Formula, Space group, System, Functional, Remark, Result
clean monoclinic ZrO₂(1̄11) surface, -, "C atom (bonded to O and Co, and to O of the surface) of intact adsorbed CoCp(CO)2, coverage 0.75 per nm²", r²SCAN on r²SCAN+rVV10 geometries, "less sure, as electrons probably drifted into a level that the hole pulls down", "Bader atomic charge q(C) in the core-hole final state, hole charge counted 0.36 e; adsorbate's uptake of Bader electrons in response to core ionisation (overstates the charge transfer) 0.71"
"thermal ALD of W on W(110) from WOCl4, then (CH3)3CNH2", -, "doses: 10 Pa for 2 s then 100 Pa for 10 s, with 5 s purges", a mean-field microkinetic model on r²SCAN+rVV10//rev-vdW-DF2 (worse than guessing on published processes), "this model missed its lab check; no growth of W, with solid WCl2 favoured; that may be false, as this functional puts deposition too far uphill", net W atom uptake per ALD cycle at 300 °C 0.00 atoms/nm²
theta-Al2O3, C2/m, "N on O's site next to a vacancy of Al, charge 0, spin 1, on the Al site with 4 O at a mean 1.77 Å and the O site with 3 Al at a mean 1.83 Å, about Cs symmetry, nucleus: N with 1 O at 1.27 Å and 1 Al at 2.30 Å, part of the defect and with the most spin", r²SCAN on HSE06 geometries, in a test radical the isotropic part was over 25% off the all-electron value, isotropic part of the nitrogen-14 hyperfine tensor 52.6 MHz; axial part b of the ¹⁴N hyperfine interaction (A∥ = a_iso + 2b) -21.0 MHz
GaN (gallium nitride), -, "Cd–F defect pair (Cd_{Ga}–Fᵢ), in its lowest form at each charge", DD-r²SCAN, the pair may not be bound; not checked against measurements, "P_min (q = -2, EF at VBM), lowest principal value of the elastic dipole tensor Pij (P > 0 for expansion) 20.1 eV; middle of the three eigenvalues of the elastic dipole P, charge state q = -2, Fermi level pinned at the VBM, P > 0 for expansion 21.5 eV; largest principal value of the elastic dipole tensor in charge state -2 with the Fermi level at the VBM (positive for lattice expansion) 24.6 eV"
TaB2, P6/mmm, "F migration by the interstitial mechanism, in the slowest direction, along [001]", PBEsol + harmonic transition-state theory on rescaled r²SCAN geometries and vibrations, "not checked against measurements; the real crystal is probably full of vacancies, unlike this ideal one; most of the impurity would be trapped at vacancies, so a measured diffusivity would be lower", log10 of the diffusion coefficient in m²/s at 100 °C -22.4; log10 of the diffusion coefficient in m²/s at 400 °C -15.0; log10 of the diffusion coefficient in m²/s at 800 °C -11.5; activation energy for diffusion from the Arrhenius slope at 400 °C 1.23 eV; log₁₀[D₀/(m² s⁻¹)] at 400 °C -5.7
β-Si₃N₄(0001) with NH₂ at 6.0 × 10¹⁴ cm⁻² and NH at 6.0 × 10¹⁴ cm⁻², -, "reaction Ga-N-H* + Ti(NMe2)4 → Ga-N-Ti(NMe2)3* + HNMe2 (next cycle's ligand exchange; following N-H* + GaMe3 → N-GaMe2* + CH4 and then N-GaMe2* + NH3 → N-GaMe(NH2)* + CH4 and then N-GaMe(NH2)* + NH3 → N-Ga(NH2)2* + CH4; the grafted Ga is bonded to one N and one NH2 of the surface), 1.50 nm² cell", r²SCAN+rVV10, -, "ZPE(TS) − ZPE(adsorbed reactants) -0.13 eV; ΔZPE (separated reactants → transition state) -0.08 eV; change in zero-point energy upon adsorption, before any reaction 0.05 eV; zero-point contribution to the reaction energy, with reactants and products each at infinite separation 0.02 eV"
C, Fd-3m, "Ge on C's site next to N on C's site, in its lowest form at each charge", r2SCAN, -, "Ω_rel at q = 0 12.5 Å3; minimum dE_f/dε over defect orientations for biaxial tensile strain in the (001) plane, charge state 0 -677 meV/%; biaxial strain coefficient of the defect formation energy ((001) plane, tensile positive), highest value over all orientations, charge state 0 -526 meV/%; minimum ∂E_form/∂ε over orientations, uniaxial tension along [110] with lateral relaxation, charge state 0 -423 meV/%; strain sensitivity of the defect formation energy under [110] uniaxial tensile stress, signed maximum over orientations (q = 0) -241 meV/%"
α-cristobalite SiO2(101) with 4.9 single silanols per nm², -, "reaction Zn-O-H* + SiCl4 → Zn-O-SiCl3* + HCl (next cycle's ligand exchange; following O-H* + ZnMe2 → O-ZnMe* + CH4 and then O-ZnMe* + H2O → O-Zn(OH)* + CH4; the grafted Zn is bonded to one O and one OH of the surface), 1.63 nm² cell", transition-state theory on r²SCAN+rVV10, this method missed its lab check on barriers; a higher saddle may lie on the way; other bonds change too, "log10 reaction rate (s⁻¹ per free site, from the gas, 1 Torr, 100 °C) 3.2; log10 reaction rate (s⁻¹ per free site, from the gas, 1 Torr, 200 °C) 2.7; log10 reaction rate (s⁻¹ per free site, from the gas, 1 Torr, 300 °C) 2.5; log10 reaction rate (s⁻¹ per free site, from the gas, 1 Torr, 400 °C) 2.3"
amorphous In-Ga-Zn-O (In:Ga:Zn = 3:2:1), -, "Ga atom (bonded to 4 O; 2.77 Å from the defect) at an O vacancy holding two H (charge +2; as one H on metal and a hydroxyl; the missing O was bonded to 2 In and 1 Ga; nearest metals In at 2.0 Å, In at 2.1 Å, Ga at 2.8 Å, Ga at 3.0 Å and Ga at 3.4 Å)", HSE06 on r²SCAN geometries, such values missed their lab check; a learned potential made the glass, quadrupole interaction constant C_Q of the ⁷¹Ga nucleus 23.3 MHz
amorphous In-Ga-Zn-O (In:Ga:Zn = 2:1:3), -, "O atom (neighbours Zn at 1.90 Å (which has 2 O), Zn at 1.96 Å (4 O), Zn at 2.03 Å (5 O), Zn at 2.08 Å (4 O); 2.83 Å from the defect) at an O vacancy (charge 0; the missing O was bonded to 1 In and 2 Zn; nearest metals Zn at 1.2 Å, In at 1.8 Å, Zn at 2.5 Å, Zn at 3.3 Å and Zn at 3.3 Å), 1 eV broadening, energy scale calibrated to ZnO's measured peak", r²SCAN with half a core hole, not checked against measurements; a learned potential made the glass, absolute height of the 1st of 2 peaks in the oxygen K-edge absorption spectrum 1.41 Mb; absolute height of the 2nd of 2 peaks in the oxygen K-edge absorption spectrum 0.42 Mb
free-standing (001) slab of polar orthorhombic (Pca21) ZrO₂ with 6 cation layers, -, "polar axis c, 1×2 cell, with 2 × (OH⁻ added on the positive face and H⁺ added on the negative face), doped with 1 Be for Zr and 1 O vacancy per 53 Å² cell, dopants in the outermost cation layer at the polarization's positive face", r²SCAN on r²SCAN+rVV10 geometries, not checked against measurements; includes a lasting rearrangement of the host; sensitive to the arrangement of H, dopant-induced shift in the vacuum-level step ΔE_vac (P+ surface minus P− surface) 0.20 eV
BN, F-43m, "vacancy of B next to interstitial H, charge +1, spin 3/2, about C3v symmetry, nucleus: N with 4 B at 1.57 Å, 2.41 Å from the atom with the most spin, mean of 3 alike", r²SCAN on HSE06 geometries, a state with opposed spins is lower; not HSE06's ground state; in a test radical the isotropic part was over 25% off the all-electron value, isotropic part of the nitrogen-14 hyperfine tensor 2.97 MHz; axial part b of the ¹⁴N hyperfine interaction (A∥ = a_iso + 2b) 1.31 MHz
reaction H2O2* → 2 OH* on Ir(111) precovered with 1.9 hfac per nm², -, "1.61 nm² cell, hfac: hexafluoroacetylacetonate", optB88-vdW//rev-vdW-DF2, "the same calculation in rev-vdW-DF2 missed its lab check on clean surfaces' barriers; the layer rearranges into a higher form than its reference, and a lower one may exist; the saddle has no imaginary mode on a rigid slab; the saddle is mainly another motion than the bond's breaking", "reverse barrier height, Eb,rev, from products at infinite separation on the surface 2.26 eV"
aqueous oxidation of the Si-Si bond of SiF3-SiH2BH3⁻ (a cluster model of boron-doped silicon) by peracetic acid, -, "3 further explicit waters, etchant at 1 mol/L, multistep oxidation", B3LYP-D4/C-PCM, this method missed its lab check, "Gibbs free energy rise ΔG (25 °C, between the two barrier-defining points of ωB97M-V) 48.9 kJ/mol"
gaseous NEt2, -, name: diethylaminyl radical, G0W0@ωB97X-D3(BJ)//ωB97X-D3(BJ), not checked against measurements, "IE of occupied level 19, numbered from the top with degenerate levels merged 28.3 eV"
a-Zn₂SiO₄, -, "reaction Si-O + CH3OH → Si-OCH3 + H-O of one molecule with one Si-O bond, at one 1.58 Å bond picked for a low transition state, with the attacked Si bonded to 4 O, and the leaving O to 1 Si and 1 Zn at an angle of 136° to the bond, in the product", r²SCAN+rVV10, a learned potential made the glass; other bonds change too; the attacked bond doesn't fully break, Bader charge on the attacked Si atom 3.25 e; q_Bader(leaving O) -1.39 e; net atomic charge of the molecule's O from Bader analysis -1.34 e; Bader charge on the transferred H atom 0.63 e
HfO₂ (hafnium oxide), Pca2₁, "polar orthorhombic structure, axes b < c < a, in tension along [001], other stresses relaxed", r2SCAN, -, elastic modulus E in the small-strain limit 360 GPa
NbI₅ + BCl₃ → NbClI₄ + BCl₂I (gas-phase ligand exchange), -, -, ωB97M-V//ωB97X-D3(BJ), not checked against measurements, "ΔHTS (298 K, singlet, step 1 of 2, vs. separated reactants) 6.3 kJ/mol"
4H-SiC, P63mc, "Mg on Si's site next to interstitial O, 4H polytype, charge +1, Cs symmetry", PBEsol at r²SCAN's lattice, -, oxygen–carbon bond distance in the defect center 1.325 Å
an O vacancy near the interface of SiO2 on Si(111), -, "2.2 Å into the amorphous SiO2 from interface 2, at a site bonded to 2 Si", r2SCAN, one site in one model; one charge is only metastable; the carrier is trapped on other atoms nearby; its rebonding leaves an atom further out short of a bond; the same calculation in HSE06 missed its lab check, (+2/+1) charge transition level above the Si VBM -0.08 eV; (+1/0) charge transition level above the Si VBM -0.97 eV
rock-salt PbSe, Fm-3m, K on Pb's site, HSE06, -, "r_min(K–Se), charge state q = -1 3.18 Å; displacement of K from the lattice site in charge state -1 0.00 Å"
polar Pca2_1 ZrO₂(001) slab between the (110) faces of two molybdenum electrodes shorted together, -, "8 cation planes thick, bcc Mo strained to fit the film, abrupt single-domain model, polarization counted from cubic fluorite, with 1/2 O added and 1/2 H added for each outermost cation at its top interface, at the top electrode", LDA on r²SCAN+rVV10 geometries, the same calculation in r2SCAN+rVV10 missed its lab check; includes any change in the interface's bonding, ΔφBn on switching P from pointing toward the electrode to pointing away from it -0.10 eV
MgZnO2 (Pmc21) with Cl on 6.25% of the O sites (2.6×10²¹ cm⁻³), -, "ordered alloy, periodic array of neutral dopants, site beside 2 Mg and 2 Zn, at the undoped r2SCAN lattice, site symmetry m, no spin-orbit coupling", r2SCAN, "not checked against measurements; another form is close in energy, and other methods may prefer it", "height of the Fermi level above the conduction band bottom for rigid-band doping of the pure crystal to the same free-electron density 1.563 eV; electronic density of states at EF from the undoped band structure, rigidly filled with the same number of conduction electrons 3.4e+21 per eV per cm³"
amorphous In-Ga-Zn-O (In:Ga:Zn = 1:4:1), -, "O atom (bonded to 3 Ga; 3.33 Å from the defect) at an O vacancy holding two H (charge 0; as two H on metals; the missing O was bonded to 3 Ga; nearest metals Ga at 2.1 Å, Ga at 2.3 Å, Ga at 2.9 Å, Zn at 3.0 Å and Ga at 3.2 Å)", HSE06 on r²SCAN geometries, such values missed their lab check; a learned potential made the glass; includes a lasting rearrangement of the glass, oxygen-17 quadrupolar coupling C_Q 6.09 MHz
gaseous B(NH3), -, name: ammineboron, binary-encounter-Bethe (BEB) theory on G0W0 levels//ωB97X-D3(BJ), not checked against measurements, Maxwellian EII rate coefficient at kT_e = 2 eV 1.6e-15 m³/s; Maxwellian EII rate coefficient at kT_e = 3 eV 6.2e-15 m³/s; Maxwellian EII rate coefficient at kT_e = 5 eV 2.2e-14 m³/s; Maxwellian EII rate coefficient at kT_e = 10 eV 7e-14 m³/s
non-polar orthorhombic (Pbcn) HfO2 with Ti on 12.5% of the cation sites, -, "clamped to the polar phase's (111) plane at +2% biaxial strain, in its own lowest orientation, one quasi-random Hf28Ti4O64 cell", HSE06 on r²SCAN+rVV10 geometries, not checked against measurements, "E_HOMO − E_HOMO(polar Pca2_1 film), anion-aligned -0.20 eV; CBO with respect to the polar Pca21 film, aligned at the anions 0.18 eV"
a shorted capacitor of polar (Pca21) HfO2 (001) between Zr(0001) electrodes, -, "8 cation planes thick, hcp Zr strained to fit the film, abrupt single-domain model, polarization counted from cubic fluorite", PBEsol on r²SCAN+rVV10 geometries, not checked against measurements; the electrode is strained by up to 7.1%; an electrode reconstructed, electric field in the film perpendicular to the interfaces (positive in the polarisation direction) 1.4 MV/cm
"bare θ-TaN(0001), ending in Ta", -, "ordered monolayer of the thiol C6H6S (R-SH → RS* + ½ H2, R = phenyl), 3.36 molecules per nm², 1 per cell", rev-vdW-DF2, "this kind of calculation missed its lab check; a ring has leant over, and binds through its carbons", "height of the monolayer's topmost atom above that of the uncoated surface, excluding hydrogen atoms 4.1 Å"
amorphous In-Ga-Zn-O (In:Ga:Zn = 2:1:1), -, "O atom (neighbours Ga at 1.92 Å (which has 4 O), Zn at 2.13 Å (4 O), Zn at 2.13 Å (4 O), In at 2.28 Å (4 O); 4.52 Å from the defect) at an O vacancy (charge +1; the missing O was bonded to 2 In, 1 Ga and 1 Zn; nearest metals Ga at 2.2 Å, Zn at 2.2 Å, In at 2.4 Å, In at 2.7 Å and In at 3.2 Å)", HSE06 on r²SCAN geometries, not checked against measurements; a learned potential made the glass; this form is never the stable one in HSE06, isotropic hyperfine interaction constant of the ¹⁷O nucleus -63.2 MHz; ¹⁷O hyperfine principal value (smallest in magnitude) -54.3 MHz; principal ¹⁷O HFCC (middle in magnitude) -54.5 MHz; largest-magnitude principal value of the ¹⁷O hyperfine tensor -80.7 MHz
dissociation of adsorbed MoOCl₄ into adsorbed MoCl₄ and O on Cl-precovered Mo(321) (7.2 Cl atoms per nm²), -, 1.11 nm² cell, optB88-vdW//rev-vdW-DF2, "the same calculation in rev-vdW-DF2 missed its lab check on clean surfaces' barriers; the layer rearranges into a higher form than its reference, and a lower one may exist; an adsorbed state may be short-lived; it may split as it lands; further bonds break past the saddle", "reverse barrier height, Eb,rev, from products at infinite separation on the surface 1.40 eV"
TiAlN₂, I4₁/amd, diffusion of interstitial He, r²SCAN+rVV10 on rescaled r²SCAN geometries, not checked against measurements, activation energy for migration along [001] neglecting zero-point energy 0.27 eV; Em along [001] (incl. r2SCAN ZPE) 0.22 eV
GaAs (gallium arsenide), -, "substitutional Re on the Ga site (Re_{Ga}), charge 0, atom: Ga with 4 As at 2.45 to 2.48 Å, 4.0 Å from the defect", r2SCAN, -, ground-state partial charge on gallium from Bader analysis 0.64 e; Bader charge difference Δq of Ga (defective minus pristine crystal) -0.03 e